DFT results

compound, case, method, remark, calculated maximum gap around the Fermi energy [eV]
CNAS (Ca3Al3Si2NbO14), "Co-on-Al substitution (Co_Al), 1 of 6 replaced", optB88-vdW, doubtful, 1.011